Computed values

Formula	Symmetry	Case	Theory	Result
In4Ga2As3Sb3	P3m1	-1% uniaxial strain along [1-100]	PET-OMat-S (machine-learned potential)	strain energy 0.481 meV atom⁻¹; σ_uniaxial (tensile > 0) -0.505 GPa
SnPtS₂Se₂	C2/m, no. 12	[001] axis strained uniaxially by -0.8%	PET-MAD-S 1.6+D3(BJ) (machine-learned potential)	strain energy 0.560 meV atom⁻¹; σ_uniaxial (tensile > 0) -0.961 GPa
ordered MgSe₀.₅Te₀.₅	R3̄m, no. 166	[11̄00] axis strained by +1%, remaining dimensions unchanged	DFT-PBEsol	strain energy 0.712 meV atom⁻¹; σ_uniaxial (tensile > 0) 1.026 GPa
ordered Ga₀.₂₅Al₀.₇₅As₀.₅P₀.₂₅Sb₀.₂₅	Pm, no. 6	+0.5% (001) biaxial strain	DFT-r2SCAN	strain energy 0.589 meV atom⁻¹; mean in-plane normal stress in the tension-positive convention 0.786 GPa
ordered Cd₀.₂₅Hg₀.₇₅S₀.₂₅Te₀.₇₅	Amm2, no. 38	+0.8% (001) biaxial strain	DFT-r2SCAN	strain energy 0.488 meV atom⁻¹; mean in-plane normal stress in the tension-positive convention 0.281 GPa
Ti₂ZrNi₄Sb₄	I4̄2m, no. 121	under +1.5% shear between [100] and [001]	PET-OMat-S (machine-learned potential)	strain energy 0.694 meV atom⁻¹; tangential stress 0.776 GPa
I	P2/c, no. 13	+2% biaxial (001) strain at constant perpendicular cell length	rVV10	strain energy 2.757 meV atom⁻¹; mean in-plane normal stress in the tension-positive convention 0.489 GPa
Ca₂SnTe₃	Immm, no. 71	[010] axis strained uniaxially by -1%	DFT-r2SCAN	strain energy 1.056 meV atom⁻¹; σ_uniaxial (tensile > 0) -1.055 GPa